{"formula": "AlBAs2", "sg": "R3m", "case": "-1% biaxial strain in the (0001) plane", "xc": "TPSS", "total energy per atom referenced to zero strain [meV/atom]": 2.204, "⟨σ_∥⟩ (tension positive) [GPa]": -1.910}
{"formula": "Al₂Bi₂BaO₇", "sg": "R32", "case": "-1.5% (0001) biaxial strain", "xc": "AM05", "total energy per atom referenced to zero strain [meV/atom]": 3.117, "⟨σ_∥⟩ (tension positive) [GPa]": -1.879}
{"formula": "AlFe₂Zr₂", "sg": "Immm", "case": "+3% strain along [100], no Poisson relaxation", "xc": "SevenNet-l3i5 (machine-learned potential)", "total energy per atom referenced to zero strain [meV/atom]": 7.388, "uniaxial stress (+ tensile, − compressive) [GPa]": 4.843}
{"formula": "RuTa₅", "sg": "Cmmm", "case": "+1.5% uniaxial deformation along [100]", "xc": "PET-OMat-S (machine-learned potential)", "total energy per atom referenced to zero strain [meV/atom]": 1.750, "uniaxial stress (+ tensile, − compressive) [GPa]": 2.181}
{"formula": "In2TeS", "sg": "Pmn21", "case": "+2.4% uniaxial strain along [001], other dimensions held", "xc": "PET-OMAD-S (machine-learned potential)", "total energy per atom referenced to zero strain [meV/atom]": 5.156, "uniaxial stress (+ tensile, − compressive) [GPa]": 2.389}
{"formula": "YBiO2I2", "sg": "P4mm", "case": "+2% biaxial strain in the (001) plane", "xc": "rVV10", "total energy per atom referenced to zero strain [meV/atom]": 7.618, "⟨σ_∥⟩ (tension positive) [GPa]": 2.396}
{"formula": "chalcopyrite CdSiP₂", "case": "+1% uniaxial deformation along [100]", "xc": "PET-OMAD-S (machine-learned potential)", "total energy per atom referenced to zero strain [meV/atom]": 0.527, "uniaxial stress (+ tensile, − compressive) [GPa]": 0.770}
{"formula": "15R-SiC", "sg": "R3m", "case": "-0.8% biaxial strain in the (11-20) plane", "xc": "MACE-MPA-0 (machine-learned potential)", "total energy per atom referenced to zero strain [meV/atom]": 2.211, "⟨σ_∥⟩ (tension positive) [GPa]": -4.241}
{"formula": "GaSiO3", "sg": "P-31m", "case": "+0.75% shear strain between [0001] and [11-20]", "xc": "MACE-MPA-0+D3(BJ) (machine-learned potential)", "total energy per atom referenced to zero strain [meV/atom]": 0.066, "τ [GPa]": 0.243}
{"formula": "Ta3Pd2", "sg": "I4/mmm", "case": "-1% biaxial strain in the (001) plane", "xc": "SevenNet-0 (machine-learned potential)", "total energy per atom referenced to zero strain [meV/atom]": 1.287, "⟨σ_∥⟩ (tension positive) [GPa]": -1.201}
{"formula": "CoMn₂Ge", "sg": "F4̄3m", "case": "+1.5% uniaxial deformation along [001]", "xc": "CHGNet 0.3.0 (machine-learned potential)", "total energy per atom referenced to zero strain [meV/atom]": 0.057, "uniaxial stress (+ tensile, − compressive) [GPa]": 0.141}
{"formula": "NiAs-type MgSe", "case": "+2% (0001) biaxial strain", "xc": "GGA-PBEsol", "total energy per atom referenced to zero strain [meV/atom]": 6.192, "⟨σ_∥⟩ (tension positive) [GPa]": 2.756}